Calculated properties

We ran hybrid DFT (HSE06) on Be on Al's site next to Hf on Al's site in wurtzite AlN in P63mc (charge -1, spin 1/2, about C1 symmetry, nucleus: Al with 4 N at 1.88 to 1.92 Å, 3.0 Å from the atom with the most spin) (remark: the isotropic part lacks core polarization) and found that its ²⁷Al Fermi contact coupling A$_{iso}$ is 2.69 MHz and its axial part b of the aluminum-27 hyperfine interaction (A∥ = A$_{iso}$ + 2b) is 6.29 MHz.